Simulation summary

Formula & Symmetry & Method & Remark & Result \\
\hline
K2NaRhF6 & Fm-3m & HSE06 & - & calculated least direct gap 4.55 eV \\
V2O3 & C2/c & r²SCAN+U & - & spin polarisation of a current along its best direction 0.0 %; largest altermagnetic splitting 0.00 eV; mean altermagnetic splitting 0.000 eV; lead of the best altermagnetic order over the best other -16.6 meV per magnetic atom \\
LuHS2 & P21/m & r²SCAN & - & density 5.52 g/cm³; energy above competing phases 34 meV/atom; cohesive energy 4.63 eV/atom \\
KRh3Pb2 & P6/mmm & r²SCAN & - & volume 21.7 Å³/atom \\
Co3NiB2 & Fmm2 & r²SCAN & - & magnetic moment 0.00 μB/atom \\
Cr2SeBr3 & Cc & r²SCAN+rVV10 & - & magnetic moment 0.00 μB/atom \\
ordered In0.5Ga0.5S & P63mc & rev-vdW-DF2 & - & calculated least direct gap 0.86 eV \\
Fe3Si2Te6 & P-31c & r²SCAN & the magnetic order is undecided & largest atomic moment 3.39 μB; magnetisation 0.16 T \\
Y2BeB3 & P6/mmm & r²SCAN & - & volume 13.2 Å³/atom \\
cubic Cs2AgBiCl6 & - & DD-r²SCANH with spin-orbit coupling & - & excess of the least direct gap over the band gap by DD-r2SCANH 0.50 eV \\
NaReO4 & Cmcm & HSE06 & - & calculated least direct gap 5.80 eV \\
Tl2Mn2OF5 & I4mm & r²SCAN+U & - & calculated band gap 0.15 eV \\
PrMg3Zn4 & Im-3m & r²SCAN & - & volume 20.1 Å³/atom \\
Li2MgGeO4 & Pc & r²SCAN & without LO-TO splitting & highest zone-center phonon 767 cm-1 \\
PbCl4 & R-3m & PBE & - & calculated least direct gap 2.12 eV \\
AgAsSe2 & P21/c & r²SCAN & - & density 5.84 g/cm³; energy above competing phases 42 meV/atom; cohesive energy 2.81 eV/atom \\
Ta2O5 & Pmmn & r²SCAN & - & magnetic moment 0.00 μB/atom \\
UNI & P4/nmm & the Hubbard-I limit (on PBEsol, with multiplets scaled as the lanthanides' are) & - & f ion's valence in the Hubbard-I limit 4; energy to bring an electron from the filled bands into the f shell, in the Hubbard-I limit 1.8 eV \\
K2WTcO6 & P-6m2 & r²SCAN & - & largest atomic moment 1.30 μB; magnetisation 0.00 T; lead of parallel spins over the best other order -147 meV per magnetic atom \\
TiNbMo & P-3m1 & r²SCAN & - & largest atomic moment 0.51 μB; magnetisation 0.11 T; size of the spin polarisation at Fermi level 5 %; lead of parallel spins over the best other order 1 meV per magnetic atom \\
NaCa3ScS5 & Cm & HSE06 & - & calculated least direct gap 3.45 eV \\
Sn3PS4Cl3 & R3 & HSE06+D3 & - & volume 28.5 Å³/atom \\
SrGaSiH & P63mc & r²SCAN & - & magnetic moment 0.00 μB/atom \\
Rb2Sr2Te3 & I213 & r²SCAN+rVV10 & - & density 4.58 g/cm³; energy above competing phases 71 meV/atom; cohesive energy 3.47 eV/atom \\